Calculated properties

1. clean NiSi(010) (Pnma setting, b the shortest axis), surface Ni atom (bonded to 4 Si, and to Cl of the adsorbate; 0.2 Å above the adsorbate-free surface's top heavy atom; one of 2 alike) beside reacted MoOCl4 (split into Cl3MoO (on Ni and Si) and Cl (on Si)), adsorbate coverage of 0.89 per nm²: PBEsol ΔSCF on r2SCAN+rVV10 geometries (remark: its lab check passed, but had no case like this; the thin slab distorts; the surface is metastable, as it has a lower form; other products may be lower) Ni 2p3/2 BE shift from the substrate signal -0.86 eV